According to DFT (r2SCAN), the (111) surface of L12 Cu3Au (Pm-3m) (4.3 Å film) (remark: doubtful: the k-mesh, or the interpolation on it, may be too coarse) has a work function φ of 5.0 eV.

At the DFT-PBEsol level, a Sn dopant on an As site (SnAs) in CaMg<sub>2</sub>As<sub>2</sub> (P-3m1, No. 164) (1 in 12) (remark: doubtful) shows a M<sub>tot</sub> per cell of 0.153 μ_B and a largest single-site spin moment (m<sub>max</sub>) of 0.028 μ_B.